DFT results

At the transition-state theory on rev-vdW-DF2//r²SCAN+rVV10 level, the reaction Ru(dmpd)* + H2 → RuH* + Hdmpd on amorphous WO3 with 4.1 OH per nm² (a model of tungsten's native oxide), carrying the product of O-H* + Ru(dmpd)2 → O-Ru(dmpd)* + Hdmpd (A = 1.46 nm², P = 10 Pa) (remark: not checked against measurements; a structure isn't fully relaxed; one patch of a glass that a learned potential made; the precursor's own reaction is doubtful; the product can fall back, so it assumes a further step that takes 1 s) shows a log10 of the net rate per site in s⁻¹, ignoring competing reactions (150 °C) of -8.9, a log10 of the net rate per site in s⁻¹, ignoring competing reactions (250 °C) of -9.3, a log10 of the net rate per site in s⁻¹, ignoring competing reactions (350 °C) of -9.6 and a log10 of the net rate per site in s⁻¹, ignoring competing reactions (450 °C) of -9.8. According to transition-state theory on rev-vdW-DF2//r²SCAN+rVV10, the reaction RuO4 → RuO3* + O* at a full inhibitor layer of 1-hexyne (bound by BuCCH → C6H9* + ½ H2; 5.6 per nm²) on pristine (100) surface of TiN (A = 1.78 nm², P = 10 Pa) (remark: not checked against measurements; a surface atom is drawn up, over an unknown barrier; from a constrained structure, not a true saddle; its electronic state is in doubt; the adsorbed precursor is ionized, so this holds only at about one per cell; the inhibitors move aside, over an unknown barrier; the top may be a constrained point on the way into the layer; the top of the way in, as none of the reaction's own was located; with estimated vibrations) has a log10 of the rate constant of the reaction from the adsorbed state in s⁻¹ (250 °C) of 8.3. At the transition-state theory on optB88-vdW//r²SCAN+rVV10 level, the reaction [C4H9S]* + MoCl5 → Cl* + [C4H9S]MoCl4 at a full inhibitor layer of butanethiol (bound by BuSH → C4H9S* + ½ H2; 5.0 per nm²) on Mo(110), with half a layer of O in threefold hollows (2×1) (1.82 nm² cell, gas at 10 Pa) (remark: not checked against measurements; an unconfirmed saddle; each molecule is taken to wait as the bound ion; the adsorbed precursor is ionized, so this holds only at about one per cell; with estimated vibrations) shows a Arrhenius activation energy of the reaction from the adsorbed state (400 °C) of 1.70 eV and a log10 of the rate constant of the reaction from the adsorbed state in s⁻¹ (400 °C) of -0.3. According to transition-state theory on rev-vdW-DF2//r²SCAN+rVV10, the reaction [C2H2N3]* + Ru(tmm)(CO)3 → [C2H2N3]Ru(tmm)(CO)2* + CO (Ru(tmm)(CO)3 = tricarbonyl(trimethylenemethane)ruthenium) at a full inhibitor layer of 1,2,4-triazole (bound by triazole → C2H2N3* + ½ H2; 5.4 per nm²) on bare Cu(111) surface (A = 1.48 nm², P = 10 Pa) (remark: not checked against measurements; with estimated vibrations) has a Arrhenius activation energy of desorption of the gaseous product (250 °C) of 0.26 eV and a log10 of the rate constant of desorption of the gaseous product in s⁻¹ (250 °C) of 12.0.